{"compound": "diffusion of the Si vacancy along the Σ3 (112)[1-10] symmetric tilt grain boundary in fluorite CoSi2", "method": "r2SCAN meta-GGA", "remark": "not checked against measurements", "segregation energy relative to the same defect in bulk CoSi2 (negative = favourable) [eV]": -0.78}